Calculated properties

crystal, space group, functional, remark, result
tetragonal Fe4Pd5Pt4, "I4/m, #87", r²SCAN, -, magnetic moment at the Fe site 3.48 μB; magnetic moment at the Pt site 0.40 μB
Ca4NiAu, C2/c, r²SCAN, -, Bader volume averaged over Ca sites 18.9 Å^3; Bader volume averaged over Ni sites 40.1 Å^3; Bader volume averaged over Au sites 55.1 Å^3
monoclinic AgGaAl2, "C2/c, #15", r²SCAN, -, width of the hyperbolic frequency range 0.00 eV; interband ε_2 averaged over 800–2500 nm 63
tetragonal Sc5Au4In, "P4/mmm, #123", r²SCAN, -, 3d-projected local density of states at the Fermi level per eV per scandium atom 0.85; 5d-projected local density of states at the Fermi level per eV per gold atom 0.092; 5s-projected local density of states at the Fermi level per eV per indium atom 0.025; 5p-projected local density of states at the Fermi level per eV per indium atom 0.27
SrMg3Ag, P21/m, r²SCAN, -, Bader volume averaged over Sr sites 21.9 Å^3; Bader volume averaged over Mg sites 21.0 Å^3; Bader volume averaged over Ag sites 45.7 Å^3
Fr2KLaF6, Fm-3m, HSE06, -, theoretical minimum direct energy gap 7.82 eV; bandgap calculated with spin–orbit coupling (SOC) 7.68 eV; theoretical SOC-corrected minimum direct gap 7.68 eV
trigonal K2CoAgH6, "P-3m1, #164", r²SCAN shifted to the HSE06 gap, -, refractive index extrapolated to infinite wavelength 1.87; electronic dielectric constant 3.51; refractive index n (λ = 589 nm) 1.95; long-wavelength Δn 0.305; optical birefringence at 589 nm 0.390; Abbe number 15
monoclinic SnWF6, "C2/c, #15", r²SCAN+U, -, average spin moment per W atom including induced moments 2 μB
triclinic Ca2La3NpN6, "P-1, #2", r²SCAN, -, principal EFG component V_zz at the Ca site -1.34 ×10²¹ V/m²; (V_xx − V_yy)/V_zz at the Ca site 0.88; magnitude of C_Q(Ca) 1.32 MHz; highest ν_NQR(Ca) 0.260 MHz
orthorhombic GdCo3P2, "Pmmn, #59", r²SCAN, -, 5d-projected local density of states at the Fermi level per eV per gadolinium atom 0.51; 4f-projected local density of states at the Fermi level per eV per gadolinium atom 0.031; 3d-projected local density of states at the Fermi level per eV per cobalt atom 0.60; 3p-projected local density of states at the Fermi level per eV per phosphorus atom 0.20
tetragonal ZrCo2Pt, "P4/mmm, #123", r²SCAN, -, L* 82; color coordinate a* -1; b* (CIELAB color) 2; C*_ab 3
tetragonal Ba2Ag7Zn, "P-4m2, #115", r²SCAN, -, principal EFG component V_zz at the Ba site -0.32 ×10²¹ V/m²; (V_xx − V_yy)/V_zz at the Ba site 0.14; magnitude of C_Q(Ba) 1.85 MHz; highest ν_NQR(Ba) 0.927 MHz; principal EFG component V_zz at the Zn site 3.11 ×10²¹ V/m²; (V_xx − V_yy)/V_zz at the Zn site 0.00
monoclinic RbLiGe2Cl6, "C2/c, #15", r²SCAN+rVV10, -, theoretical minimum direct energy gap 4.04 eV
monoclinic V3CoRh6, "P2_1/m, #11", r²SCAN, -, 3d-projected local density of states at the Fermi level per eV per vanadium atom 0.91; 3d-projected local density of states at the Fermi level per eV per cobalt atom 0.88; 4d-projected local density of states at the Fermi level per eV per rhodium atom 0.55
orthorhombic Mn3Pt, "Pmmn, #59", r²SCAN, -, d_NN(Mn–Mn) 2.69 angstrom; nearest-neighbour Mn–Pt distance 2.70 angstrom
tetragonal Sr2RhIr3Sn4, "P-4m2, #115", r²SCAN, -, 4d-projected local density of states at the Fermi level per eV per strontium atom 0.38; 4d-projected local density of states at the Fermi level per eV per rhodium atom 0.37; 5d-projected local density of states at the Fermi level per eV per iridium atom 0.51; 5s-projected local density of states at the Fermi level per eV per tin atom 0.047; 5p-projected local density of states at the Fermi level per eV per tin atom 0.40
orthorhombic Hf2ZrGaN, "Cmcm, #63", r²SCAN, -, bare conduction-electron plasma energy E_p 4.12 eV; minimum unscreened ħω_p over polarizations 2.39 eV; lowest plasmon frequency 16.62 eV; fraction of incident sunlight absorbed by an opaque specimen 48 %; T_vis of a 10 nm film 28 %; width of the hyperbolic frequency range 0.00 eV
orthorhombic CH5MnO4P, "Pnma, #62", r²SCAN+rVV10, elastically unstable, 11 component of the elastic stiffness tensor in Voigt notation 24.0 GPa; 12 component of the elastic stiffness tensor in Voigt notation 7.6 GPa; 13 component of the elastic stiffness tensor in Voigt notation 8.1 GPa; 22 component of the elastic stiffness tensor in Voigt notation 82.3 GPa; 23 component of the elastic stiffness tensor in Voigt notation 19.9 GPa; 33 component of the elastic stiffness tensor in Voigt notation 74.0 GPa
orthorhombic Cs2NiMoSe4, "Fddd, #70", r²SCAN + SOC, -, energy separation of the spin-split valence bands 0.00 meV; valence-band spin-splitting coefficient α 0.00 eV Å; conduction-band spin splitting 0.00 meV; conduction-band spin-splitting coefficient α 0.00 eV Å
Ca5InGa2, I4/mcm, r²SCAN, -, interband part of Im ε(ω) at a photon energy of 0.5 eV 57; interband part of Im ε(ω) at a photon energy of 0.75 eV 33; interband part of Im ε(ω) at a photon energy of 1 eV 21; interband part of Im ε(ω) at a photon energy of 1.25 eV 15; interband part of Im ε(ω) at a photon energy of 1.5 eV 15; interband part of Im ε(ω) at a photon energy of 2 eV 17
monoclinic TlPu(AsO4)2, "C2/m, #12", r²SCAN+U, -, Pu 5f PDOS per atom integrated over occupied states 4.6; centroid of the occupied Pu 5f PDOS (E_VBM = 0) -2.15 eV; As 4s PDOS per atom integrated over occupied states 0.5; centroid of the occupied As 4s PDOS (E_VBM = 0) -8.36 eV; As 4p PDOS per atom integrated over occupied states 1.2; centroid of the occupied As 4p PDOS (E_VBM = 0) -4.65 eV
La4SnAs2Se, P2/m, r²SCAN+rVV10, -, 11 component of the elastic stiffness tensor in Voigt notation 113 GPa; 12 component of the elastic stiffness tensor in Voigt notation 36.0 GPa; 13 component of the elastic stiffness tensor in Voigt notation 45.8 GPa; 22 component of the elastic stiffness tensor in Voigt notation 105 GPa; 23 component of the elastic stiffness tensor in Voigt notation 51.3 GPa; 33 component of the elastic stiffness tensor in Voigt notation 98.5 GPa
monoclinic Mg2ScNb3N6, "C2/m, #12", r²SCAN, -, Sc 3d PDOS per atom integrated over occupied states 1.6; band center ε_3d − E_F of occupied Sc states -4.09 eV; Nb 4d PDOS per atom integrated over occupied states 3.3; band center ε_4d − E_F of occupied Nb states -4.29 eV; N 2p PDOS per atom integrated over occupied states 4.3; band center ε_2p − E_F of occupied N states -4.69 eV
tetragonal Mg2AgSn, "P4/mmm, #123", r²SCAN, -, Bader volume averaged over Mg sites 7.0 Å^3; Bader volume averaged over Ag sites 32.7 Å^3; Bader volume averaged over Sn sites 36.8 Å^3